Na2MnSnSe4 [P-4], neutral Cu interstitial, 32-atom cell | PBEsol (remark: doubtful: the moment doesn't fit the electron count, so bands are partly filled on this k-mesh) | total spin magnetic moment of the cell: 0.867 μB | maximum local spin moment: 4.118 μB
BaAu2SnSeS3 [P1, no. 1] | HSE06 | V/N: 28.1 Å³ per atom